When KLaO6RuZr in F-43m is calculated with MACE-MPA-0 (machine-learned potential) (remark: without LO-TO splitting), the top zone-centre optical mode is 772 1/cm.